{"compound": "SnWO3F2", "space_group": "P1", "method": "an independent-particle absorption spectrum (r2SCAN, shifted to HSE06's gap)", "birefringence (λ = 589 nm)": 0.111, "n(589 nm)": 2.12, "theoretical absorption onset relative to the band gap [eV]": 1.54}
{"compound": "BaNiO₂", "space_group": "No. 63", "method": "an independent-particle absorption spectrum (r2SCAN+rVV10, shifted to HSE06's gap)", "birefringence (λ = 589 nm)": 0.357, "n(589 nm)": 2.23, "theoretical absorption onset relative to the band gap [eV]": 0.22}
{"compound": "Ag2PdCl4", "space_group": "P4/mmm", "method": "an independent-particle absorption spectrum (r2SCAN+rVV10, shifted to HSE06's gap)", "birefringence (λ = 589 nm)": 0.249, "n(589 nm)": 2.15, "theoretical absorption onset relative to the band gap [eV]": 1.13}
{"compound": "TlAu(CN)₄", "space_group": "No. 12", "system": "gap: own, wavelength: 589, thickness: 500", "method": "r2SCAN", "birefringence (λ = 589 nm)": 0.351, "Abbe number V_d": 22.9}
{"compound": "Rb₃TaSe₄", "space_group": "No. 62", "method": "an independent-particle absorption spectrum (r2SCAN+rVV10, shifted to HSE06's gap)", "birefringence (λ = 589 nm)": 0.027, "n(589 nm)": 2.24, "theoretical absorption onset relative to the band gap [eV]": 0.19}
{"compound": "Mg₂P₂Se₆", "space_group": "No. 148", "method": "an independent-particle absorption spectrum (r2SCAN+rVV10, shifted to HSE06's gap)", "birefringence (λ = 589 nm)": 0.414, "n(589 nm)": 2.68, "theoretical absorption onset relative to the band gap [eV]": 0.42}
{"compound": "SrP", "space_group": "No. 189", "method": "an independent-particle absorption spectrum (r2SCAN+rVV10, shifted to HSE06's gap)", "birefringence (λ = 589 nm)": 0.932, "n(589 nm)": 3.10, "theoretical absorption onset relative to the band gap [eV]": 0.75}
{"compound": "Rb₂PtCl₄F₂", "space_group": "No. 139", "method": "an independent-particle absorption spectrum (r2SCAN+rVV10, shifted to HSE06's gap)", "birefringence (λ = 589 nm)": 0.224, "n(589 nm)": 1.85, "theoretical absorption onset relative to the band gap [eV]": 0.81}
{"compound": "cesium hexafluorohafnate", "space_group": "No. 164", "system": "gap: own, wavelength: 589, thickness: 500", "method": "r2SCAN", "birefringence (λ = 589 nm)": 0.019, "Abbe number V_d": 70.5}
{"compound": "Ba₃GeS₅", "space_group": "No. 62", "method": "an independent-particle absorption spectrum (r2SCAN+rVV10, shifted to HSE06's gap)", "birefringence (λ = 589 nm)": 0.049, "n(589 nm)": 2.33, "theoretical absorption onset relative to the band gap [eV]": 0.17}
{"compound": "AgMgF₅", "space_group": "No. 15", "method": "an independent-particle absorption spectrum (r2SCAN, shifted to HSE06's gap)", "birefringence (λ = 589 nm)": 0.538, "n(589 nm)": 2.04, "theoretical absorption onset relative to the band gap [eV]": 0.15}
{"compound": "SrHgS₂", "space_group": "No. 166", "method": "an independent-particle absorption spectrum (r2SCAN, shifted to HSE06's gap)", "birefringence (λ = 589 nm)": 0.584, "n(589 nm)": 2.09, "theoretical absorption onset relative to the band gap [eV]": 0.64}
{"compound": "In2Se2S", "space_group": "Cc", "system": "gap: own, wavelength: 589, thickness: 500", "method": "PBEsol", "birefringence (λ = 589 nm)": 0.071}
{"compound": "Hg3TiGeF10", "space_group": "P21", "method": "an independent-particle absorption spectrum (r2SCAN, shifted to HSE06's gap)", "birefringence (λ = 589 nm)": 0.492, "n(589 nm)": 1.95, "theoretical absorption onset relative to the band gap [eV]": 0.07}
{"compound": "CsF3", "space_group": "Cmcm", "method": "an independent-particle absorption spectrum (r2SCAN, shifted to HSE06's gap)", "birefringence (λ = 589 nm)": 0.898, "n(589 nm)": 1.84, "theoretical absorption onset relative to the band gap [eV]": 0.03}
{"compound": "SrLuCuTe3", "space_group": "Cmcm", "method": "an independent-particle absorption spectrum (r2SCAN+rVV10, shifted to HSE06's gap)", "birefringence (λ = 589 nm)": 0.032, "n(589 nm)": 3.25, "theoretical absorption onset relative to the band gap [eV]": 0.74}
{"compound": "delafossite copper aluminum oxide", "space_group": "No. 166", "method": "an independent-particle absorption spectrum (r2SCAN+rVV10, shifted to HSE06's gap)", "birefringence (λ = 589 nm)": 0.378, "n(589 nm)": 2.25, "theoretical absorption onset relative to the band gap [eV]": 0.45}
{"compound": "Si₂P₄O₃F₂", "space_group": "No. 5", "method": "an independent-particle absorption spectrum (r2SCAN+rVV10, shifted to HSE06's gap)", "birefringence (λ = 589 nm)": 0.556, "n(589 nm)": 2.19, "theoretical absorption onset relative to the band gap [eV]": 0.00}
{"compound": "ordered Cs₀.₅Rb₀.₅Br₃", "space_group": "No. 97", "method": "an independent-particle absorption spectrum (r2SCAN, shifted to HSE06's gap)", "birefringence (λ = 589 nm)": 1.079, "n(589 nm)": 2.37, "theoretical absorption onset relative to the band gap [eV]": 0.00}
{"compound": "Ba3BeO3Te", "space_group": "P63/mmc", "method": "an independent-particle absorption spectrum (r2SCAN, shifted to HSE06's gap)", "birefringence (λ = 589 nm)": 0.081, "n(589 nm)": 2.06, "theoretical absorption onset relative to the band gap [eV]": 0.10}
{"compound": "Cs₂SrP₆", "space_group": "No. 175", "method": "an independent-particle absorption spectrum (r2SCAN+rVV10, shifted to HSE06's gap)", "birefringence (λ = 589 nm)": 1.148, "n(589 nm)": 3.22, "theoretical absorption onset relative to the band gap [eV]": 0.91}